Simulation summary

crystal  case  functional  computed smallest direct gap [eV]
Ti<sub>2</sub>N<sub>2</sub>FBr  two-dimensional (2D) nanosheet  DFT-HSE06  1.627